amorphous SiO2 with 4.1 OH/nm², reaction aniline → NHPh* + H* (by N-H scission, opening one of the surface's Si-O bonds), simulation cell cross-section 1.45 nm²
functional: ωB97M-V//r2SCAN+rVV10
remark: r2SCAN+rVV10 missed its lab check on barriers; one patch of a glass that a learned potential made; the slab has a lower form
energy barrier with respect to the adsorbed state: 1.78 eV
ΔE‡ relative to the separated reactants: 0.61 eV